Computed values

Within DFT-HSE06, the F-Ta pair (F(O)–Ta(Hf)) in ordered Hf0.5Zr0.5O2 (Pc, No. 7) (polar orthorhombic phase, Hf and Zr in alternate (001) planes, charge -1, spin 1/2, on the O site with 2 Hf and 2 Zr at a mean 2.19 Å, about C1 symmetry, nucleus: O with 1 Ta at 2.09 Å, 2 Zr at 2.09 to 2.10 Å and 1 Hf at 2.48 Å, 2.09 Å from the atom with the most spin) (remark: this charge is never the stable one) is found to have an a_iso(¹⁷O) of -1.40 MHz, an A_dip(¹⁷O) (A∥ = A_iso + 2A_dip) of -5.69 MHz, a ¹⁷O quadrupolar coupling constant CQ of -1.89 MHz, an asymmetry parameter η of 0.75, a Voronoi atomic spin population ρ of 0.058 electrons and a local p-channel spin population (PAW-sphere projection) of 0.017 electrons.
HfF4(g) + 5 SiHCl3(g) → HfSi(s) + 4 SiCl3F(g) + H2(g) + 3 HCl(g) was studied in rev-vdW-DF2 (remark: this method missed its lab check, putting depositions too far uphill), where its E_elec(products) − E_elec(reactants) equals 2.12 eV, its reaction Gibbs energy at 200 °C with all gaseous species at partial pressures of 1 bar equals 1.15 eV, its reaction Gibbs energy at 300 °C with all gaseous species at partial pressures of 1 bar equals 0.96 eV and its reaction Gibbs energy at 400 °C with all gaseous species at partial pressures of 1 bar equals 0.77 eV.
The reaction Hf-N + H2 → Hf-H + H-N of one molecule with one Hf-N bond in Hf2Si2O5N2 (amorphous) (for a single 2.05 Å bond selected for its low transition-state energy, attacked Hf coordinated by 4 O and 1 N, leaving N by 1 Si and 2 Hf at 99° and 122° to that bond) was studied in PBE0-D3(BJ) on r2SCAN+rVV10 geometries (remark: a learned potential made the glass), where its calculated Γ-point band gap of the cell before the molecule is introduced equals 5.32 eV and its calculated Eg(Γ) of the cell in the reactant complex equals 5.26 eV.
Within HISS, interstitial O in amorphous In-Ga-Zn oxide (In:Ga:Zn = 3:1:1) (at a site where it rests at charge 0 as a peroxide ion, with O bonded to In at 2.26 Å, In at 2.29 Å, In at 2.31 Å, and O bonded to In at 2.27 Å, In at 2.28 Å) (remark: a learned potential made the glass; not checked against measurements, and a related check on crystals missed; a single hole may be bound too weakly; one site in one model; includes a lasting rearrangement of the glass) is found to have a (1−/2−) defect level below the bottom of the conduction band of 0.82 eV and a (1−/2−) defect level above the top of the valence band of 2.08 eV.
the SiH(CH3)3* → SiH(CH3)2* + CH3* elementary step on ruthenium (0001) with 2.5 acac ligands per square nanometre (1.59 nm² cell, acac: acetylacetonate) was studied in optB88-vdW//rev-vdW-DF2 (remark: the same calculation in rev-vdW-DF2 missed its lab check on clean surfaces' barriers; the saddle has no imaginary mode on a rigid slab; DFT didn't follow the whole path; an earlier saddle may be higher), where its forward activation barrier from the adsorbed reactant equals 0.92 eV.
Within r2SCAN+rVV10, the band of the antisymmetric deformation of CH3 bonded to Hf (mixed with the bend of CH bonded to two C and Hf; 2 modes per cell) at the reacting site after the step O-H* + Hf(MeCp)2Me(OMe) → O-Hf(MeCp)Me(OMe)* + MeCpH on Q³ α-cristobalite SiO2(101) surface (4.9 SiOH nm⁻²) (slab model with a cell area of 1.6 nm²) (remark: such values missed their lab check in r2SCAN+rVV10; the product may have lower forms) is found to have an intensity-weighted band centre (harmonic) of 1415 1/cm and a harmonic band position after H → D exchange of 1026 1/cm.
layered hexagonal (held flat) AlN with Zn on 16.7% of the cation sites and Zr on 16.7% of the cation sites (clamped to the wurtzite phase's (0001) plane at +1% biaxial strain, one quasi-random Al32Zn8Zr8N48 cell) was studied in r2SCAN+rVV10, where its effective coordination number (ECN) of N equals 3.5 and its average bond distance of N to its bonded neighbors equals 1.903 Å.
One He atom in GeSe2 (amorphous) (site of lowest insertion energy in one supercell, nearest atom of the unperturbed glass 3.35 Å from its center, tightest contact He–Se 3.37 Å, thermal motion neglected) was studied in r2SCAN+rVV10 (remark: a learned potential made the glass), where its He Bader charge equals -0.02 e, its maximum host-atom displacement equals 0.03 Å and its ΔE_strain of the amorphous host equals 0.00 eV.
Mg on Si's site next to Si on N's site in beta-Si3N4 (P63/m) (on the N site with 3 Si neighbours at a mean 1.73 Å, net spin 0 μB at charge +1 and 1 μB at charge 0) was studied in HSE06 + one-dimensional multiphonon theory (remark: other routes probably dominate; such values missed their lab check badly, and real capture can be far faster), where its direct NMP hole capture cross section, 450 K, charge state 0 equals 6.6e-24 cm², its hole trapping coefficient at 300 K via direct multiphonon emission, trap charge state 0 prior to capture equals 1.6e-17 cm³/s and its Ea of the hole-capture cross-section σp(T) around 300 K (initial charge state q = 0) equals 0.08 eV.
Within spin-polarized r2SCAN+rVV10 on geometries relaxed without spin, a Pca2_1 Hf0.5Zr0.5O2(001) ferroelectric capacitor with RuAl(110) top and bottom electrodes in short circuit (8 cation monolayers, ordered alloy, CsCl-type RuAl adapted to the film's in-plane lattice, sharp single-domain model, polarization taken relative to cubic fluorite, top interface with 1/2 additional F per outermost cation, polarization pointing from the top interface toward the bottom) (remark: the same calculation in HSE06 missed its lab check) is found to have an electron barrier height for polarization directed away from the interface of 1.52 eV, an n-type Schottky barrier with polarisation pointing towards the interface of 1.72 eV, a hole SBH at the interface on the tail side of the polarization vector of 3.09 eV and an EF − EV at the interface that the polarisation points towards of 2.90 eV.
One impact of a neutral 25 eV He atom on fluorinated (-111)-oriented surface of monoclinic-phase HfO2 with fluorine at 18.3 atoms per square nanometre (normal impact, in-plane distance from the aim point 1.14 Å for F (height 1.0 Å) and 1.30 Å for Hf (depth 0.5 Å), sample at 0 K, depths referenced to the topmost host atom, negative outward) was studied in r2SCAN molecular dynamics (remark: the total energy wasn't well conserved; one trajectory, not a mean), where its lattice kinetic energy of the slab at time 12.3 fs equals 0.97 eV, its lattice kinetic energy of the slab at time 14.4 fs equals 1.12 eV, its lattice kinetic energy of the slab at time 34.6 fs equals 3.74 eV, its lattice kinetic energy of the slab at time 43.3 fs equals 6.25 eV, its lattice kinetic energy of the slab at time 107.4 fs equals 6.15 eV and its lattice kinetic energy of the slab at time 182.8 fs equals 5.63 eV.
Within DFT-r2SCAN, diffusion of the pair of substitutional Cl and a vacancy on N sites along the (11-21) twin boundary in WC-type TaN (remark: not checked against measurements; not relaxed in its magnetic state) is found to have a lowest activation energy for migration along the boundary minus that in the bulk of 0.00 eV and a migration barrier in the easiest direction minus the bulk's, plus the segregation energy of -4.10 eV.
the Ge interstitial near the interface between HfO2/SiO2 and Si0.75Ge0.25(001) strained to Si (0.3 Å into the Si0.75Ge0.25 from interface 4, the lower (001) face of Si0.75Ge0.25 against SiO2, bonded to 3 Ge + 2 Si at charge +2, bonded to 1 Ge + 1 H + 1 Si at charge -1) was studied in DFT-r2SCAN (remark: one site in one model; one charge is only metastable; the same calculation in HSE06 missed its lab check), where its trap energy ET − EV for the +2/+1 transition, with respect to the Si0.75Ge0.25 valence band equals -0.22 eV.
Within PBEsol on rescaled r2SCAN geometries, one S atom captured by the O monovacancy in IrO2 (P42/mnm, No. 136) (3 Ir and 1 O around S, counting O vacancy formation relative to pure O, S supplied by H2S with loss of H2) (remark: not checked against measurements) is found to have an E_sol (no ZPE) of 2.65 eV and a ΔE_sol (with r2SCAN ZPE correction) of 2.60 eV.
Within ωB97M-V/SMD//B3LYP-D4, P–O scission by HF(aq) in PO(OH)2-OSi(OH)3 (PSG cluster model) (3 additional explicit water molecules, 1 M etchant, associative pathway, not the lowest path found) (remark: this method missed its lab check) is found to have a Gibbs free energy of activation ΔG‡ at 25 °C for the greatest climb from the reactants or any previously reached minimum of 124.2 kJ/mol.
Within B2GP-PLYP-D3(BJ)//ωB97X-D3(BJ), the gas-phase dissociative electron attachment e⁻ + Se(OH)(OtBu) → Se(OtBu)⁻ + OH (remark: not checked against measurements) is found to have a reaction threshold energy from thermochemistry at 0 K of 1.06 eV.
interstitial O near the interface of amorphous Al2O3 on amorphous InGaZn4O7 (0.3 Å into the amorphous Al2O3 from interface 2, bonded to 3 Al at charge 0, bonded to 3 Al at charge -2) was studied in HISS (remark: one site in one model; a metastable level in HSE06; the defect moves or rebonds away from this site; not converged with the cell's size; the same calculation in HSE06 missed its lab check), where its thermodynamic charge-state transition energy (0/-1) measured from the valence band top of amorphous InGaZn4O7 equals 2.51 eV and its thermodynamic charge-state transition energy (-1/-2) measured from the valence band top of amorphous InGaZn4O7 equals 1.92 eV.
A Zn atom (bonded to 4 O; 3.26 Å from the defect) at an O vacancy (charge 0; the missing O was bonded to 2 In and 2 Zn; nearest metals Zn at 2.1 Å, Zn at 2.2 Å, In at 2.3 Å, In at 2.6 Å and Zn at 3.3 Å) in non-crystalline In-Zn oxide of metal composition In:Zn = 1:2 was studied in DFT-r2SCAN (remark: such values missed their lab check; a learned potential made the glass), where its ⁶⁷Zn quadrupole coupling constant (C_Q) equals 28.7 MHz and its electric field gradient asymmetry parameter equals 0.64.
the bimolecular oxidative-addition reaction between RhCl3(g) and H2S(g) producing RhH(SH)Cl3(g) was studied in ωB97X-D3(BJ) (remark: a ground state's spin is unsure), where its singlet TS entropy relative to isolated reactants (T = 298 K, p = 1 bar) equals -161.3 J/(mol K) and its zero-point energy correction to the activation enthalpy from separated reactants (singlet pathway) equals 6.6 kJ/mol.
Within RPBE-D3//r2SCAN+rVV10, SiHMe3 adsorbed on fluorinated rutile TiO2(110), with 5.2 terminal F and 5.2 bridging F per nm² (0.87 intact molecules per nm²) (remark: not checked against measurements; depends on the slab's thickness; the surface is metastable, as it has a lower form; at best metastable, as a reacted form is lower in r2SCAN+rVV10) is found to have an adsorbate binding energy Eb (more negative = stronger binding) of -0.36 eV.
interstitial H in amorphous InGaZnO4 (cooled at 3 K/ps) (168-atom sample no. 6) was studied in DD-PBE0 + transition-state theory with r2SCAN prefactors (remark: a learned potential made the glass; the activation energy is too high, to judge by measurements), where its Ea from an Arrhenius fit of the defect diffusivity over 100–400 °C, charge state +1 equals 1.33 eV and its log10 of the Arrhenius prefactor of the diffusivity in cm²/s for charge +1 between 100 and 400 °C equals -1.6.
A Zr atom (bonded to 4 N, and to O of the surface) of intact adsorbed Zr(NMe2)4 on 4H-SiC(0001) with each outermost Si capped by one OH (1.02 nm⁻² coverage) was studied in PBEsol ΔSCF on r2SCAN+rVV10 geometries (remark: its lab check passed, but had no case like this; an idealized termination; its calibration, in a metal, may not carry over; at best metastable, as a reacted form is lower; less sure for a transition metal in a compound), where its Zr 3d5/2 binding energy (referenced to the vacuum level of the adsorbate-free surface, calibrated to one measured line) equals 185.04 eV.
Substitutional Ti on the Hf site at the coherent (111) twin boundary with the mirror plane on the cation layer in HfN (Fm-3m, No. 225) was studied in PBEsol on r2SCAN geometries (remark: not checked against measurements; the reference site may not be converged), where its E_seg at the site nearest the fault plane, negative for binding equals 0.242 eV and its ΔE_seg (most favorable site near the fault, negative = segregation favored) equals 0.095 eV.
Ti at the Σ3 (111)[1-10] STGB in bcc W (replacing W, 5.75 solute atoms per nm²) was studied in DFT-r2SCAN (remark: the solute's site lies off the boundary plane), where its shortest titanium-tungsten distance equals 2.87 Å, its Q_Bader of solute Ti equals 1.37 e and its GB expansion along the plane normal, referenced to the clean GB equals 0.00 Å.